Calculated properties

formula; space group; system; theory; remark; calculated band gap [eV]
Au2FeCoF12; P-1; -; evGW@r2SCAN; -; 5.03
(100)-oriented PbCdZn2Se4 surface; I-4; slab thickness = 12.2 Å; HSE; doubtful: the cells may differ in a second way, such as a distortion that only some of them made, so their differences needn't come from the stated change; 1.63
(11-20)-oriented FeCoNi3 surface; R3m; slab thickness = 4.9 Å; r²SCAN; -; 0.00
BaAg2Sb2; P4/nmm; (110) surface, 9.5 Å film; r²SCAN; -; 0.00
WCo2Ni; -; thin film exposing the (100) face, ~9 Å slab cut parallel to the {110} planes of the tetragonal parent structure; HSE; -; 0.00
Ag2HgGeSOTe2; P1; -; HSE12; -; 0.56
La3Al2Sn2; Immm; (100) surface, 11.0 Å film; WC; -; 0.00
(110)-oriented Hf8Sn surface; I4/mmm; slab thickness = 13.4 Å; SCAN+rVV10; -; 0.00
(11-20)-oriented Be6NiZn surface; R-3m; slab thickness = 7.3 Å; HSE12; -; 0.00
CdInSbS; R3m; (11-20) surface, 6.6 Å film; HSE; -; 1.76
Co12CuPd3; P-6m2; -; GGA-PBEsol; -; 0.00
Nb4Ru8Li3In; Pm-3m; -; optPBE-vdW; -; 0.00
(11-20)-oriented ScInAl surface; P-6m2; slab thickness = 11.6 Å; GGA-PBEsol; -; 0.00
HfSn2Se6; P-31m; two-dimensional crystal, 1 monolayer; GGA-PBEsol; -; 0.36
(11-20)-oriented Sr3SSe2 surface; P-3m1; slab thickness = 10.8 Å; vdW-DF3-opt1; -; 1.68
Ag2ClF2; Fddd; -; MS-PBEl; -; 0.00
LaBiO2Se; P21/m; (010) surface, 4.1 Å film; r2SCAN+D4; -; 2.88
(100)-oriented CaFeNiAs2 surface; I-4m2; slab thickness = 7.9 Å; HSEsol; not the ground state; 0.00
LuOBr (lutetium oxybromide); R-3m; -; HSE06+D3; -; 5.15
(010)-oriented Ca6O5F surface; C2/m; slab thickness = 10.1 Å; HSE; -; 0.00
(10-10)-oriented InGa3Al2N6 surface; P31m; slab thickness = 9.6 Å; N12-SX; -; 3.31
beta-strontium cyanamide; R-3m; -; HSE; -; 4.36
Heusler MgNi2In; Fm-3m; -; GGA-PBEsol; -; 0.00
RbLi2BiCl6; R-3; (11-20) surface, 13.1 Å film; r²SCAN; doubtful: the cells may differ in a second way, such as a distortion that only some of them made, so their differences needn't come from the stated change; 3.69